Compound  Symmetry  System  Method  Remark  Top optical phonon [cm⁻¹]  expt.
ZrTe2S6  C2/m, No. 12  (001) biaxial strain, ε = -3%  rVV10  without LO-TO splitting  304  -
Cs2NbF4  I4/mmm  -  r2SCAN meta-GGA  without LO-TO splitting  447  -
Ga4AlP3Sb2  R3m, No. 160  in the Ga4AlAs3Sb2 lattice  DFT (PBEsol)  without LO-TO splitting  404  -
YAuIn  P-62m  on the lattice of YPdIn  r2SCAN meta-GGA  without LO-TO splitting  187  -
TaMo2  Cmcm  -  HSE06 hybrid DFT  without LO-TO splitting  260  -
LaScO2  R-3m  -  DFT (PBEsol)  without LO-TO splitting  604  -
Pb2O3  P21/c  at 4 GPa  DFT (PBEsol)  without LO-TO splitting  572  -
Mg2CdZnSe4  R3m, No. 160  -  r2SCAN meta-GGA  without LO-TO splitting  321  -
rutile VO2  P42/mnm  at 10 GPa  BEEF-vdW  without LO-TO splitting  711  VO2 (low-temperature phase, P21/c) at ambient pressure: highest zone-centre phonon 710 cm⁻¹ (infrared-active, E perpendicular to a_m, infrared spectroscopy)
Hf2CrN3  Immm  -0.75% biaxial strain in the (001) plane  MACE-MPA-0 (machine-learned potential)  without LO-TO splitting  517  -
Co4HfNbSi4  Cmmm, No. 65  under uniaxial strain of +2.4% in the [100] direction, other dimensions fixed  DFT (PBEsol)  without LO-TO splitting  532  -
TaPd2Ni  P4/mmm, No. 123  (001) biaxial strain, ε = -2.4%  HSE06 hybrid DFT  without LO-TO splitting  251  -
ScPdNi4  F-43m, No. 216  +3% [110] uniaxial strain  r2SCAN meta-GGA  without LO-TO splitting  359  -
Cs2PtF4Cl2  I4/mmm, No. 139  -2% [001] uniaxial strain  DFT (PBEsol)  without LO-TO splitting  554  -
CuF3 (copper trifluoride)  P6322, No. 182  (10-10) biaxial strain, ε = -3%  DFT (PBEsol)  without LO-TO splitting  540  -
NaPt2Se3  R-3m, No. 166  -  HSE06 hybrid DFT  without LO-TO splitting  236  -
BiCrF6  R-3, No. 148  -  HSE06 hybrid DFT  doubtful: it relaxed to a cell whose proportions differ from the given one's by over 8%; without LO-TO splitting  606  -
Mg3SnSe4  Cmmm, No. 65  -  PET-OMAD-S (machine-learned potential)  without LO-TO splitting  275  -
In2Ga2AsP2Sb  P2  at 2 GPa  DFT (PBEsol)  without LO-TO splitting  326  -
Zr3CN2  P-3m1  -  DFT (PBEsol)  without LO-TO splitting  581  -
Tl2SnMg2Te4  C2/m  -  DFT (PBEsol)  without LO-TO splitting  271  -
Ta3Mg  P4/mmm, No. 123  in the Ta3In lattice  DFT (PBEsol)  without LO-TO splitting  287  -
AlB4N3P2  R3m, No. 160  -  DFT (PBEsol)  without LO-TO splitting  1095  -
Mg3HgS2Te2  P3m1, No. 156  -  r2SCAN meta-GGA  without LO-TO splitting  363  -